r2SCANh predicts that Ag7Cd4MnSi4S16 [P1] has a formation energy of -0.6 eV/atom.
DFT-r2SCAN predicts that Ag₂In₂TeS₃ [C2, monoclinic] has a formation energy of -0.5 eV/atom.
DFT-r2SCAN gives CaFe2I8 [C2/m] a formation energy of -0.7 eV/atom.
r2SCAN+U+rVV10 predicts that Ti2GeO6 [P-31m] has a formation energy of -2.7 eV/atom.